DFT results

Formula	Space group	System	Theory	Remark	⟨τ_ph-def⁻¹⟩ at 0.5 THz (mass difference only) [ns⁻¹]	⟨τ_ph-def⁻¹⟩ at 1 THz (mass difference only) [ns⁻¹]	⟨τ_ph-def⁻¹⟩ at 1.5 THz (mass difference only) [ns⁻¹]	⟨τ_ph-def⁻¹⟩ at 2 THz (mass difference only) [ns⁻¹]	⟨τ_ph-def⁻¹⟩ at 3 THz (mass difference only) [ns⁻¹]	⟨τ_ph-def⁻¹⟩ at 4 THz (mass difference only) [ns⁻¹]
zinc-blende GaAs	F-43m	Ni-for-Ga substitution (Ni_Ga), charge q = 0, 2S = 3, n_def = 1×10²⁰ cm⁻³	PBEsol (partly with r²SCAN force constants) + T-matrix and Boltzmann transport	the same calculation in r2SCAN missed its lab check; leaves out scattering by the defect's spin or reorientation; from a small supercell, whose images affect the defect strongly; sensitive to a small gap between the defect's levels	0.00034	0.0070	0.065	0.53	1.4	0.22